Computed values

a mean-field microkinetic model on RPBE//rev-vdW-DF2 (worse than guessing on published processes) predicts that thermal ALD growth of Ir on Ir(111) with [(η⁵-C5H4Et)Ir(CO)2] in the first half-cycle and H₂ in the second (doses: 10 Pa for 2 s then 100 Pa for 10 s, with 5 s purges) (remark: this model missed its lab check; the precursor already loosens a ligand as it lands; the model has no sink for the precursor's carbon, so any that stays limits growth; unlimited, CVD-like growth from an endless supply of gas, with solid C favoured) has a net growth per cycle (GPC) of Ir at 400 °C of 5.0 atoms/nm².
a mean-field microkinetic model on rev-vdW-DF2 (worse than guessing on published processes) gives IrSi deposition on the Si-terminated (011) face of IrSi (indexed with b < a < c) by thermal ALD with successive exposures to Ir(CH₂CHCH₂)(CO)₃ and SiH₂Cl₂ (doses: 10 Pa for 2 s then 100 Pa for 10 s, with 5 s purges) (remark: this model missed its lab check; growth from the precursor alone may be false; the model has no sink for the precursor's carbon, so any that stays limits growth; no growth of IrSi, with solid C favoured; that may be false, as this functional puts deposition too far uphill) a net growth per cycle (GPC) of Ir at 100 °C of 0.00 atoms/nm² and a net growth per cycle (GPC) of Si at 100 °C of 0.00 atoms/nm².